DFT results

r2SCAN molecular dynamics gives the recoil ejection of Cl from the surface of molybdenum (100) (clean starting surface, added chlorine coverage 5.1 nm⁻²) (primary knock-on atom Cl in the topmost position, 2 Cl–Mo bonds to the slab, directed along the normal toward vacuum, 0.79 nm² cell, 0 K) (remark: this method missed its lab check on differences between elements' cohesive energies; the fragment may still share charge with the slab where its flight was stopped; from the kinematics of one elastic head-on hit from behind, so not a sputtering threshold) a minimum He ion energy to give the threshold recoil of 13.1 eV, a minimum Ne ion energy to give the threshold recoil of 5.15 eV, a minimum Ar ion energy to give the threshold recoil of 4.78 eV, a minimum Kr ion energy to give the threshold recoil of 5.70 eV, a minimum Xe ion energy to give the threshold recoil of 7.12 eV and a minimum electron energy to give the threshold recoil of 71.9 keV.